Calculated properties

| crystal | space group | system | theory | remark | result |
|---|---|---|---|---|---|
| cubic AlPt | P2₁3 | isolated [111] nanowire with a diameter of 0.75 nm, made, wire stoichiometry Al₁₃Pt₁₃, 26 atoms in the 1D unit cell, temperature 300 K, axial current flow | RPBE on rescaled r2SCAN geometries | not checked against measurements; partly reconstructed from the ideal cut; very sensitive to the Fermi level | conductance in the ballistic limit (Fermi energy shifted by -0.2 eV) 1.62 G₀; conductance in the ballistic limit (Fermi energy shifted by -0.1 eV) 0.801 G₀; conductance in the ballistic limit (Fermi energy shifted by +0.1 eV) 2.20 G₀; conductance in the ballistic limit (Fermi energy shifted by +0.2 eV) 2.22 G₀ |
| cubic ScAl₃ | Pm-3m | isolated [110] nanowire with a diameter of 0.95 nm, made, wire stoichiometry Al₁₈Sc₆, 24 atoms in the 1D unit cell, temperature 300 K, axial current flow | RPBE on rescaled r2SCAN geometries | not checked against measurements | G_ball 5.26 G₀; G_ballistic/A 0.561 ×10¹⁵ S/m²; Sharvin conductance per unit area relative to the bulk value 0.999; ratio of electrical conductivity to that of the bulk for a common constant relaxation time 0.591 |
| cubic AlNi | Pm-3m | isolated [110] nanowire with a diameter of 0.47 nm, made, wire stoichiometry Al₃Ni₃, 6 atoms in the 1D unit cell, temperature 300 K, axial current flow | r²SCAN | not checked against measurements; magnetic here, unlike the bulk, perhaps spuriously; functionals differ widely on its moments; its moments gain little, and may vanish with more k-points | G_ball 2.97 G₀; G_ballistic/A 1.33 ×10¹⁵ S/m²; Sharvin conductance per unit area relative to the bulk value 1.29; ratio of electrical conductivity to that of the bulk for a common constant relaxation time 1.33; G↑/(G↑ + G↓) in the ballistic limit (↑ = majority spin) 64 % |
| cubic Al | Fm-3m | isolated [111] nanowire with a diameter of 0.75 nm, made, 19 atoms per unit cell, T = 300 K, transport along the wire axis | PBEsol on rescaled r2SCAN geometries | not checked against measurements | G_ball 4.41 G₀; G_ballistic/A 0.773 ×10¹⁵ S/m²; Sharvin conductance per unit area relative to the bulk value 0.523; ratio of electrical conductivity to that of the bulk for a common constant relaxation time 0.286 |
| tetragonal AlTi | P4/mmm | isolated [001] nanowire with a diameter of 0.63 nm, made, indices of the four-atom cell, 8 atoms per repeat, as Al4Ti4, 300 K, current along the wire | RPBE on rescaled r2SCAN geometries | not checked against measurements | conductance in the ballistic limit (Fermi energy shifted by -0.2 eV) 3.17 G₀; conductance in the ballistic limit (Fermi energy shifted by -0.1 eV) 2.14 G₀; conductance in the ballistic limit (Fermi energy shifted by +0.1 eV) 3.38 G₀; conductance in the ballistic limit (Fermi energy shifted by +0.2 eV) 4.31 G₀ |
| orthorhombic PtSi | Pnma | isolated [010] nanowire with a diameter of 0.86 nm, made, wire stoichiometry Pt₇Si₇, 14 atoms in the 1D unit cell, temperature 300 K, axial current flow | PBEsol on rescaled r2SCAN geometries | not checked against measurements; partly reconstructed from the ideal cut | G_ball 3.29 G₀; G_ballistic/A 0.440 ×10¹⁵ S/m²; Sharvin conductance per unit area relative to the bulk value 1.01; ratio of electrical conductivity to that of the bulk for a common constant relaxation time 0.607 |
| IrAl | Pm-3m | free-standing 0.96 nm diameter [100] nanowire, 16 atoms per repeat, as Al8Ir8, 300 K, current along the wire | PBEsol on rescaled r2SCAN geometries | not checked against measurements | conductance in the ballistic limit (Fermi energy shifted by -0.2 eV) 9.03 G₀; conductance in the ballistic limit (Fermi energy shifted by -0.1 eV) 8.93 G₀; conductance in the ballistic limit (Fermi energy shifted by +0.1 eV) 6.84 G₀; conductance in the ballistic limit (Fermi energy shifted by +0.2 eV) 6.84 G₀ |
| orthorhombic IrSi | Pnma | isolated [100] nanowire with a diameter of 0.95 nm, made, wire stoichiometry Ir₁₄Si₁₄, 28 atoms in the 1D unit cell, temperature 300 K, axial current flow | PBEsol on rescaled r2SCAN geometries | not checked against measurements | G_ball 2.20 G₀; G_ballistic/A 0.240 ×10¹⁵ S/m²; Sharvin conductance per unit area relative to the bulk value 1.20; ratio of electrical conductivity to that of the bulk for a common constant relaxation time 0.901 |
| cubic Co | Fm-3m | isolated [111] nanowire with a diameter of 0.56 nm, made, 14 atoms per unit cell, T = 300 K, transport along the wire axis | GGA-PBEsol | not checked against measurements; a lower magnetic state may have been missed; very sensitive to the Fermi level | G_ball 1.93 G₀; G_ballistic/A 0.616 ×10¹⁵ S/m²; Sharvin conductance per unit area relative to the bulk value 0.377; ratio of electrical conductivity to that of the bulk for a common constant relaxation time 0.282; G↑/(G↑ + G↓) in the ballistic limit (↑ = majority spin) 40 % |
| cubic Pt | Fm-3m | isolated [111] nanowire with a diameter of 0.58 nm, made, 12 atoms per unit cell, T = 300 K, transport along the wire axis | r2SCAN on rescaled PBEsol geometries | not checked against measurements; its moments gain little, and may vanish with more k-points | G_ball 2.94 G₀; G_ballistic/A 0.845 ×10¹⁵ S/m²; Sharvin conductance per unit area relative to the bulk value 0.422; ratio of electrical conductivity to that of the bulk for a common constant relaxation time 0.372; G↑/(G↑ + G↓) in the ballistic limit (↑ = majority spin) 56 % |
| WC | P-6m2 | free-standing 0.85 nm diameter [2-1-10] nanowire, 16 atoms per repeat, as W8C8, 300 K, current along the wire | r²SCAN | not checked against measurements; magnetic here, unlike the bulk, perhaps spuriously; functionals differ widely on its moments; its moments gain little, and may vanish with more k-points; another spin state competes | G_ball 5.02 G₀; G_ballistic/A 0.678 ×10¹⁵ S/m²; Sharvin conductance per unit area relative to the bulk value 2.56; ratio of electrical conductivity to that of the bulk for a common constant relaxation time 3.02; G↑/(G↑ + G↓) in the ballistic limit (↑ = majority spin) 54 % |
| Mo2N | I41/amd | free-standing 0.46 nm diameter [100] nanowire, 6 atoms per repeat, as Mo4N2, 300 K, current along the wire | r²SCAN | not checked against measurements; magnetic here, unlike the bulk, perhaps spuriously; another spin state competes | G_ball 2.31 G₀; G_ballistic/A 1.06 ×10¹⁵ S/m²; Sharvin conductance per unit area relative to the bulk value 1.15; ratio of electrical conductivity to that of the bulk for a common constant relaxation time 1.57; G↑/(G↑ + G↓) in the ballistic limit (↑ = majority spin) 43 % |